DFT results

monoclinic FrAg₂CuSe₂ [C2/m], calcium on the silver site (CaAg), 1 out of 8; r2SCAN+rVV10; net spin moment of the cell 0.951 μB; largest spin moment on one atom 0.147 μB
orthorhombic TaNbNi₂Pt₂ [Pmm2]; hybrid DFT (HSE06) (remark: doubtful: it includes the strain energy of another functional's geometry); energy of formation -0.55 eV per atom
Sc4TiSb5 [I4/mmm], (001) surface, 14.4 Å film; DFT (r2SCAN); mean distance to the nearest neighbour 2.864 Å; distance between the film's outermost nuclei 11.87 Å; shortest distance between two atoms 2.786 Å
monoclinic Ba₂CoB₂O₆ [C2/m]; hybrid DFT (HSE06) (remark: not the ground state); shortest distance between two atoms 1.373 Å
orthorhombic Ga₅AlAs₂Sb₄ [Pmm2], tin on the antimony site (SnSb) (site 4 of 4), 1 out of 8; hybrid DFT (HSE06) (remark: doubtful: it includes the strain energy of another functional's geometry); substitution energy 1.10 eV
rhombohedral IrRh₂NiAl₄ (101̄0) [R3̄m], thickness t = 3.6 Å; hybrid DFT (HSE06); theoretical band gap 0.00 eV
orthorhombic YMn₄Si₂ [Cmmm]; DFT (LDA); density of states within about 0.2 eV of the Fermi level 0.656 states/eV per atom
Zr4IrPt7Ag4 [C2/m], close pair; DFT (r2SCAN); density of states within about 0.4 eV of the Fermi level 0.361 states/eV per atom
ZnCd3Hg6S4Te6 [Pm]; SG4; volume 29.8 Å³ per atom
orthorhombic Cu₂GeS₃ (010) [Imm2], thickness t = 16.5 Å; DFT (r2SCAN); mean distance to the nearest neighbour 2.220 Å; distance between the film's outermost nuclei 14.93 Å; shortest distance between two atoms 2.185 Å
tetragonal VWCr₂ [P4/mmm], bismuth on the tungsten site (Bi_W), 1 out of 8; r2SCAN+rVV10+SOC; density of states within about 0.4 eV of the Fermi level 0.717 states/eV per atom
orthorhombic ZrAg₂Si₂ [Fmmm]; optPBE-vdW; theoretical band gap 0.00 eV
W3Mo2S6Se4 [Cm], sheet, 1 layer; rev-vdW-DF2; ionization potential 5.76 eV
rhombohedral LaH₂I [R3̄m], atomically thin sheet, layer count 1; HSEsol; mean electron mass 1.03 electron masses
Sr5Pd2Sn [Fmmm], neutral Sr vacancy (3-fold site), 32-atom cell, from the pure elements; DFT (r2SCAN); defect formation energy 1.38 eV
trigonal SrSiV₂O₈ [P3̄]; LDA+U; shear modulus (Hill average) 41.80 GPa; Young's modulus (Hill average) 96.06 GPa; elastic constant C11 81.73 GPa; elastic constant C12 -0.80 GPa; elastic constant C13 41.09 GPa